When amorphous C86H14 at 2.292 g/cm³ is calculated with r2SCAN+rVV10 (remark: a learned potential made the glass), the isochoric specific heat capacity from harmonic phonons at 100 K is 0.129 J g⁻¹ K⁻¹, the isochoric specific heat capacity from harmonic phonons at 150 K is 0.277 J g⁻¹ K⁻¹, the isochoric specific heat capacity from harmonic phonons at 200 K is 0.446 J g⁻¹ K⁻¹, the isochoric specific heat capacity from harmonic phonons at 250 K is 0.623 J g⁻¹ K⁻¹, the isochoric specific heat capacity from harmonic phonons at 300 K is 0.796 J g⁻¹ K⁻¹ and the isochoric specific heat capacity from harmonic phonons at 400 K is 1.11 J g⁻¹ K⁻¹.
When amorphous Ge32.5As10Se57.5 (at.%) is calculated with r2SCAN+rVV10 (remark: a learned potential made the glass), the mean Born charge of As is 0.74 e, the mean Born charge of Ge is 2.28 e and the mean Born charge of Se is -1.40 e.
When amorphous Ge27Sb25Se24S24 (at.%) is calculated with r2SCAN+rVV10 (remark: a learned potential made the glass), the ρ is 4.549 g/cm³, the modulus of elasticity in tension is 26.458 GPa, the mean coordination is 2.827, the mean bond distance is 2.507 angstrom and the formation energy is -0.131 eV atom⁻¹.
When amorphous SiO2–SrO–CaO (80 mol% SiO2, 12 mol% SrO, 8 mol% CaO) is calculated with r2SCAN+rVV10 (remark: a learned potential made the glass), the isochoric specific heat capacity from harmonic phonons at 500 K is 0.862 J g⁻¹ K⁻¹ and the isochoric specific heat capacity from harmonic phonons at 600 K is 0.913 J g⁻¹ K⁻¹.
We ran r2SCAN+rVV10 on amorphous Ge40Se39S21 (at.%) (remark: a learned potential made the glass) and found that its ρ is 4.068 g/cm³, its modulus of elasticity in tension is 23.244 GPa, its mean coordination is 2.770, its mean bond distance is 2.365 angstrom and its formation energy is -0.199 eV atom⁻¹.
When amorphous Hf74Ge26 oxide is calculated with r2SCAN+rVV10 (remark: a learned potential made the glass; this method failed its lab check; its conductivities tend to be low), the κAF at 300 K is 0.765 W/(m·K) and the thermal diffusivity at 300 K is 0.308 mm²/s.
We ran r2SCAN+rVV10 on amorphous Ga17Te77Se6 (at.%) (remark: a learned potential made the glass; this method failed its lab check; its conductivities tend to be low) and found that its Allen-Feldman thermal conductivity at 100 K is 0.124 W/(m·K), its Allen-Feldman thermal conductivity at 150 K is 0.128 W/(m·K), its Allen-Feldman thermal conductivity at 200 K is 0.130 W/(m·K), its Allen-Feldman thermal conductivity at 250 K is 0.130 W/(m·K), its Allen-Feldman thermal conductivity at 400 K is 0.131 W/(m·K) and its Allen-Feldman thermal conductivity at 500 K is 0.131 W/(m·K).
When amorphous In13Ge47Te40 (at.%) is calculated with r2SCAN+rVV10 (remark: a learned potential made the glass; this method failed its lab check; its conductivities tend to be low), the Allen-Feldman thermal conductivity at 100 K is 0.157 W/(m·K), the Allen-Feldman thermal conductivity at 150 K is 0.166 W/(m·K), the Allen-Feldman thermal conductivity at 200 K is 0.169 W/(m·K), the Allen-Feldman thermal conductivity at 250 K is 0.171 W/(m·K), the Allen-Feldman thermal conductivity at 400 K is 0.173 W/(m·K) and the Allen-Feldman thermal conductivity at 500 K is 0.174 W/(m·K).
When amorphous Si53Mg33Al14 oxide is calculated with HSE06 (remark: a learned potential made the glass), the calculated band gap Eg including band-tail states is 5.342 eV.
We ran r2SCAN+rVV10 on amorphous Si59C41 (2.348 g/cc) (remark: a learned potential made the glass; this method failed its lab check; its conductivities tend to be low) and found that its Allen-Feldman thermal conductivity at 100 K is 0.390 W/(m·K), its Allen-Feldman thermal conductivity at 150 K is 0.586 W/(m·K), its Allen-Feldman thermal conductivity at 200 K is 0.715 W/(m·K), its Allen-Feldman thermal conductivity at 250 K is 0.800 W/(m·K), its Allen-Feldman thermal conductivity at 400 K is 0.924 W/(m·K) and its Allen-Feldman thermal conductivity at 500 K is 0.959 W/(m·K).
When amorphous Al2O3–SiO2–HfO2–TiO2 (30.7 mol% Al2O3, 27.5 mol% SiO2, 24.8 mol% HfO2, 17 mol% TiO2) is calculated with r2SCAN+rVV10 (remark: a learned potential made the glass), the ρ is 4.41 g/cm³.
When amorphous HfO2-ZrO2 (molar ratio 55:45) is calculated with r2SCAN+rVV10 (remark: a learned potential made the glass), the ρ is 7.589 g/cm³, the modulus of elasticity in tension is 145.791 GPa, the mean cationic coordination number ⟨CN⟩ is 6.435, the mean bond distance is 2.113 angstrom and the formation energy is -3.699 eV atom⁻¹.